Calculated properties

[DFT-r2SCAN] ZnZr6N3 in P21/m, no. 11: modulus of rigidity (G) = 83 GPa, elastic modulus (E) = 210 GPa
[DFT-r2SCAN] Ca2WTeO8 in P2, no. 3: modulus of rigidity (G) = 45 GPa, elastic modulus (E) = 119 GPa
[r2SCAN+rVV10] AgCuBeSiTe4 in I-4, no. 82: modulus of rigidity (G) = 26 GPa, elastic modulus (E) = 67 GPa
[r2SCAN+U] WTeO6 in P2/c, no. 13: modulus of rigidity (G) = 92 GPa, elastic modulus (E) = 202 GPa
[DFT-r2SCAN] K7La5H2O10 in R-3m, no. 166: modulus of rigidity (G) = 32 GPa, elastic modulus (E) = 82 GPa
[r2SCAN+rVV10] KNaAl2Te2S2 in C2/c, no. 15: modulus of rigidity (G) = 11 GPa, elastic modulus (E) = 27 GPa
[r2SCAN+rVV10] LiGdHg22Cd8S32 in P-42m, no. 111: modulus of rigidity (G) = 13 GPa, elastic modulus (E) = 36 GPa
[r2SCAN+rVV10] CuIn3Se5 in P1: modulus of rigidity (G) = 19 GPa, elastic modulus (E) = 48 GPa